DFT results

An In atom (bonded to 4 O; to 5 O without the defect; 2.39 Å from the defect) at an O vacancy (charge +2; the missing O was bonded to 3 In and 1 Zn; nearest metals In at 2.4 Å, In at 2.6 Å, Zn at 2.8 Å, In at 3.2 Å and Zn at 3.3 Å) in a-InGaZnO4 at a low density of 5.24 g/cm³ was studied in HSE06 on r2SCAN geometries (remark: such values missed their lab check, which had only other elements; a learned potential made the glass; includes a lasting rearrangement of the glass), where its quadrupole coupling C_Q of ¹¹⁵In equals -283 MHz.